Simulation summary

At the DFT (PBE) level, the orthorhombic Fe-Pt-Ni compound Fe2PtNi(110) surface (space group Pmmm) (slab thickness = 4.2 Å) shows a work function of 4.8 eV.
According to DFT-LDA, the A-type Y2O3(0001) surface (slab thickness = 17.3 Å) has an ionization energy of 6.7 eV.
According to r2SCAN+SOC, ZrW3Te8 (space group Pm) (remark: doubtful: it includes the strain energy of another functional's geometry) has a formation energy of -0.2 eV per atom.
At the optB88-vdW level, a 2D sheet of alpha-SnO (space group P4/nmm) (4L) shows an electron affinity of 3.9 eV. Measurements on SnO (P4/nmm) find an electron affinity of 3.8 eV (printed film about 4 nm thick, UPS).
At the PBE+D3(BJ) level, ZrSnS2Se2 (space group Pm) shows a mean spacing of the layers of 5.910 Å.
According to r2SCAN+D3(BJ), a sheet of γ-GaSe (space group R3m) (3 layers) has an electron affinity of 3.7 eV. As measured, GaSe (phase not stated) has an electron affinity of 3.35 eV.
At the rev-vdW-DF2 level, a (11-20) slab of hexagonal AlB2 (aluminum boride) (space group P6/mmm) (slab thickness = 7.5 Å) (remark: doubtful: it includes the strain energy of another functional's geometry) shows a surface energy of 2.2 J/m².
According to DFT (PBEsol), the trigonal Pb3S2Se(10-10) surface (space group P-3m1) (slab thickness = 3.7 Å) has an ionization energy of 4.4 eV.
At the PBE0@PBE level, a carbon substitutional on nitrogen (CN) (site 4 of 4) in α-Si3N4 (space group P31c) (on 1 of 16 sublattice sites) shows a calculated gap between filled and empty levels of 3.288 eV, a net spin moment of the cell of 1 μB and a largest spin moment on one atom of 0.231 μB.
At the PBEsol+D3(BJ) level, the chalcopyrite AgGaSe2(110) surface (space group I-42d) (slab thickness = 4.3 Å) shows a calculated band gap of 2.1 eV. Experiment gives bulk AgGaSe2 (chalcopyrite, I-42d) a band gap of 1.8 eV (298 K, direct).
At the DFT (PBE) level, a neutral magnesium-site vacancy (VMg) in chalcopyrite MgSiN2 (space group I-42d) (pure-element reservoirs, 32-atom supercell) (remark: doubtful: it includes the strain energy of another functional's geometry) shows a formation energy of 5.5 eV.
At the DFT (PBE) level, a (10-10) slab of trigonal TiFeS2 (titanium iron sulfide) (space group P-3m1) (slab thickness = 5.8 Å) shows a mean distance to the nearest neighbour of 2.379 Å, a distance between the film's outermost nuclei of 4.781 Å and a shortest distance between two atoms of 2.344 Å.